Computed values

HSE06//r2SCAN+rVV10 predicts that rutile TiO2 with 5.2 substitutions per nm² (2 Br for one O) on its originally clean (110) facet (1.15 nm² supercell) (remark: a rebuilt layer, which a real surface needn't reach; sensitive to the slab's thickness) has a vacuum potential energy step change from the unmodified surface, relative to the deep-slab potential of 0.88 eV.

RPBE//r2SCAN+rVV10 predicts that a rearranged form of amorphous Al2O3 with OH, after adsorbing 3.6 HCl per nm² (1.11 nm² cell) (remark: a rebuilt layer, which a real surface needn't reach; one patch of a glass that a learned potential made) has a vacuum potential energy step change from the unmodified surface, relative to the deep-slab potential of 1.91 eV.

RPBE//r2SCAN+rVV10 predicts that the clean p(2×2)-reconstructed Ge(100) surface with asymmetric (buckled) dimers after uptake of 3.1 F atoms/nm² (1.28 nm² supercell) (remark: r2SCAN+rVV10 missed its lab check on level shifts) has a vacuum potential energy step change from the unmodified surface, relative to the deep-slab potential of 1.12 eV.

r2SCAN+rVV10 gives Cl-adsorbed GaAs(110) (θ = 5.9 Cl/nm², initially adsorbate-free surface) (1.35 nm² supercell) (remark: a rebuilt layer, which a real surface needn't reach; this method missed its lab check on level shifts) a vacuum potential energy step change from the unmodified surface, relative to the deep-slab potential of 1.33 eV.

r2SCAN+rVV10 predicts that a rearranged configuration of a-SiO2 with free surface OH after HCl adsorption at 5.5 molecules/nm² (1.45 nm² supercell) (remark: a rebuilt layer, which a real surface needn't reach; one patch of a glass that a learned potential made) has a vacuum potential energy step change from the unmodified surface, relative to the deep-slab potential of 0.32 eV.

r2SCAN+rVV10 predicts that amorphous HfO2 with 6.7 OH per nm², after adsorbing 3.3 HCl per nm² (1.20 nm² cell) (remark: a rebuilt layer, which a real surface needn't reach; one patch of a glass that a learned potential made) has a vacuum potential energy step change from the unmodified surface, relative to the deep-slab potential of 0.86 eV.

RPBE//r2SCAN+rVV10 gives the reconstructed fluorinated wurtzite ZnO(10-10) surface bearing F, after adsorption of 4.5 HF molecules per nm² (1.34 nm² supercell) (remark: a rebuilt layer, which a real surface needn't reach) a vacuum potential energy step change from the unmodified surface, relative to the deep-slab potential of -0.48 eV.

HSE06//r2SCAN+rVV10 gives the (010) surface of β-Ga2O3, hydroxylated with 5.8 terminal and 5.8 bridging OH groups per nm², following replacement of 0.7 of these groups per nm² with fluorine atoms (1.37 nm² supercell) a vacuum potential energy step change from the unmodified surface, relative to the deep-slab potential of 0.26 eV.